Calculated properties

gas-phase reaction Ti(OMe)3(OEt) → Ti(OMe)2(OEt) + OMe by PBE0-D3(BJ) (remark: not checked against measurements) → bond dissociation enthalpy (BDE) at 298 K 371.4 kJ mol⁻¹, reaction entropy at 298 K and 1 bar 186 J/(mol K)
melt-quenched amorphous InGaZnO4 (quench rate 3 K/ps), In atom (with a share of the trapped electrons; neighbours O at 2.13, 2.16, 2.20 and 2.32 Å; nearest metal Ga at 3.11 Å; 1.41 Å from the defect) at an O vacancy (charge 0; the missing O was bonded to 3 In and 1 Zn; nearest metals In at 1.4 Å, In at 2.0 Å, In at 2.7 Å, Zn at 2.7 Å and Ga at 3.1 Å) by LAK ΔSCF on r²SCAN geometries (remark: not checked against measurements; a learned potential made the glass; it may ionize in a larger cell) → EB(In 3d) − ⟨EB(In 3d, defect-free film)⟩ -0.82 eV
methylated amorphous SiO2 with 2.8 Si-CH3/nm² and 1.4 OH/nm² (model of SiOCH), reaction O-[C4H12NSi]* + MoO2Cl2 → O-MoOCl2(O[C4H12NSi])* at a full inhibitor layer of bis(dimethylamino)dimethylsilane (bound by SiMe2(NMe2)2 + H* → SiC4H12N* + C2H7N; 0.7 per nm²), at a gas pressure of 10 Pa, in a 1.45 nm² simulation cell by transition-state theory on rev-vdW-DF2//r²SCAN+rVV10 (remark: not checked against measurements; from a constrained structure, not a true saddle; one patch of a glass that a learned potential made; the slab may have a lower form; with estimated vibrations) → base-10 logarithm of the unimolecular rate constant from the adsorbed state in s⁻¹ at 400 °C -0.3
hydrogenated amorphous carbon (a-C:H) with 36% H (modelled as C96H54), one NO molecule by transition-state theory on r²SCAN+rVV10 (remark: not checked against measurements; the glass is a bond-switching model; the search can miss sites where the gas takes an electron or reacts; may hold only below about 10^5 Pa; uncertain by an order of magnitude or more; a real film may be far more permeable; in some cells a lower path may be missing, or the barrier is only a lower bound for its path, or the gas reacts beyond the saddle) → median log10 gas permeability over 5 cells (mol·m⁻¹·s⁻¹·Pa⁻¹, dilute limit, 25 °C) -36.9
Hf-doped InGaZnO4 (R3m, 11.1% of Zn sites substituted, 1.4×10²¹ cm⁻³), layered Ga/Zn ordering, periodically repeated neutral impurities, r2SCAN lattice of the pure host crystal, spin-orbit coupling not included by LAK on r²SCAN geometries (remark: the same calculation in HSE06 missed its lab check) → band-filling shift of the absorption edge for as many electrons in the rigid bands of the dopant-free host 1.854 eV, rigid-band electron optical effective mass of the undoped host at equal carrier density 0.627 m0, unscreened plasma energy of the undoped host in the rigid-band approximation at the same electron concentration 2.45 eV
reaction SiN(CH3)2* → N(CH3)2* + Si* on Si-terminated tetragonal MoSi2(112) by rev-vdW-DF2 (remark: this method missed its lab check; no saddle, as the path falls straight to the products; the top lies below the separated reactants or products) → top of the proposed energy profile, referenced to the adsorbed reactant -0.06 eV
dissociation of adsorbed CH2C(C)C(C)CH2 into 2 adsorbed CH2CC on Ru(10-15) by RPBE//rev-vdW-DF2 → activation energy from the adsorbed reactant 0.81 eV
hexagonal Li2CuP (space group #194), relaxed using the r2SCAN functional by HSE06 + Boltzmann transport with a constant mean free path (remark: the same calculation in r2SCAN missed its lab check; so anisotropic that a polycrystal's value can lie far from the mean) → ordinary Hall effect (OHE) coefficient in a weak a-axis magnetic field at 295 K (negative for electrons) -40.6 ×10⁻¹⁰ m³/C, low-field ordinary Hall coefficient RH at 295 K for B ∥ c 70.9 ×10⁻¹⁰ m³/C, directionally averaged low-field Hall coefficient R0 at T = 295 K -3.44 ×10⁻¹⁰ m³/C
free-standing (110) slab of nonpolar orthorhombic (Pbcn) HfO2 with 4 cation layers, indexed in a 4.9 × 5.7 × 5.2 Å basis, double-sided H2O adsorption, 2 per side per 39 Å² cell by r²SCAN+rVV10 (remark: the same calculation in HSE06 missed its lab check; sensitive to the arrangement of H; the k-mesh can miss a band edge) → average bulk-referenced IP of the two surfaces 7.39 eV
nitrogen substituting for oxygen in amorphous indium gallium zinc oxide (In:Ga:Zn = 5:1:6), first shell of the O site before the defect is introduced: Ga at 1.82 Å, Zn at 1.85 Å, In at 2.06 Å by HISS (remark: a learned potential made the glass; not checked against measurements, and a related check on crystals missed; one site in one model) → (-1/+1) transition level below the conduction band 0.89 eV, (-1/+1) transition level above the valence band 1.97 eV
gas-phase ion-pair formation e⁻ + RuMe → Ru⁺ + CH3⁻ + e⁻ by CCSD(T)//ωB97X-D3(BJ) (remark: not checked against measurements; an atom's spin-orbit lowering may be too small) → thermodynamic threshold energy at 0 K 9.39 eV
a-Ga-Zn-O (cation ratio Ga:Zn = 1:2), Ga atom (neighbours O at 1.87, 1.96, 2.00 and 2.21 Å; nearest metal Zn at 2.86 Å; 1.7 Å from the defect) with the most spin in its sphere at an O vacancy (charge +1; the missing O was bonded to 1 Ga and 2 Zn; nearest metals Ga at 1.7 Å, Zn at 1.9 Å, Zn at 2.3 Å, Ga at 3.0 Å and Ga at 3.5 Å) by LAK on r²SCAN geometries (remark: not checked against measurements; a learned potential made the glass; the isotropic part lacks core polarization; this form is never the stable one in HSE06) → isotropic ⁶⁹Ga hyperfine interaction A_iso 2061 MHz, gallium-69 principal hyperfine value of least magnitude 2003 MHz, ⁶⁹Ga hyperfine tensor eigenvalue of second-largest magnitude 2008 MHz, ⁶⁹Ga hyperfine tensor eigenvalue of greatest magnitude 2174 MHz
Ga2O3 with an amorphous structure, Ga atom (bonded to 5 O; 3.21 Å from the defect) at an O vacancy (charge +2; the missing O was bonded to 3 Ga; nearest metals Ga at 1.8 Å, Ga at 2.2 Å, Ga at 2.4 Å, Ga at 2.4 Å and Ga at 3.2 Å) by LAK on r²SCAN geometries (remark: such values missed their lab check; a learned potential made the glass; includes a lasting rearrangement of the glass) → ⁷¹Ga quadrupolar coupling constant C_Q 17.2 MHz
4H-SiC (space group P63mc), Be on C's site, 4H polytype, quasi-cubic (k) C site, charge +4, Be relaxed off the site, like an interstitial beside a vacancy, no free-carrier scattering, 1e20 defects/cm³, averaged over directions by HSE06 (partly with r²SCAN force constants) + T-matrix and Boltzmann transport (remark: the same calculation in r2SCAN missed its lab check on dopants that give free carriers; the defect's scattering is probably a little low; from a small supercell, whose images affect the defect strongly) → κL (300 K, boundary MFP 20 nm) 23.4 W m-1 K-1, κL (300 K, boundary MFP 100 nm) 46.9 W m-1 K-1, κL (300 K, boundary MFP 1000 nm) 85.2 W m-1 K-1
a-Al2O3 with a surface OH coverage of 7.2 per nm², reaction Mo(C6H6)2 → Mo(C6H6)* + C6H6 at a full inhibitor layer of bis(dimethylamino)dimethylsilane (bound by SiMe2(NMe2)2 + H* → SiC4H12N* + C2H7N; 1.8 per nm²), lateral cell area: 1.11 nm² by optB88-vdW//r²SCAN+rVV10 (remark: not checked against measurements; from a constrained structure, not a true saddle; one patch of a glass that a learned potential made; the slab has a lower form) → activation barrier relative to the adsorbed state 1.61 eV
α-GeTe (space group R3m), interstitial K by r²SCAN+rVV10 (remark: the guest may have taken a host atom's site) → Bader charge on K for defect charge state q = +1 0.73 e